First-principles data

crystal; symmetry; system; functional; remark; result
GdCuOSe; P4/nmm; I substituting for Se, 1 in 8; DFT-PBEsol; -; "mean dopant-site bond length (CN = 4) 3.154 Å; relative change in volume per atom 4.859 %"
LN-type zinc metastannate; -; Si_O center, 1 of 24 replaced; DFT-HSE06; doubtful: the cells may differ in a second way, such as a distortion that only some of them made, so their differences needn't come from the stated change; mean dopant-site bond length (CN = 4) 2.239 Å
monoclinic Al₄NP₃; Cm; O_N center, 25% O doping; DFT-r2SCAN; doubtful: the result may have an error that comes from the set-up or the analysis; mean dopant-site bond length (CN = 4) 2.209 Å
cubic SiC₂N₄; Pn3̄m; Cu_Si center, 1 of 4 replaced; DFT-PBEsol; -; "mean dopant-site bond length (CN = 4) 1.888 Å; relative change in volume per atom 0.003 %"
Mg2SiO4; Cmc21; Co substituting for Mg (4-fold site), 1 in 12; DFT-HSE06; doubtful: a label or description may not fit the structure that was computed; mean dopant-site bond length (CN = 4) 2.053 Å
tetragonal Ca₂Zn₇Ga; P4̄m2; Au_Zn center (site 2 of 5), 14.3% Au doping; DFT-r2SCAN; -; "mean dopant-site bond length (CN = 4) 2.573 Å; relative change in volume per atom 1.482 %"
C-type gadolinia; -; P_O center, 1 of 24 replaced; DFT-PBEsol; doubtful: a label or description may not fit the structure that was computed; mean dopant-site bond length (CN = 4) 2.566 Å
Sn5TeSe5; P-1; S substituting for Se (site 1 of 3), 1 in 15; DFT-r2SCAN; -; mean dopant-site bond length (CN = 4) 2.805 Å